DFT results

Crystal; Symmetry; System; Method; Average H–Ga bond length (2 bonds of the defect H, 80-site supercell, single k-point) [Å]
beta-Ga2O3; C2/m; Zr on Ga's site next to interstitial H, charge 0, at a 6-fold site of Ga, Cs symmetry; RPBE at r2SCAN's lattice; 1.826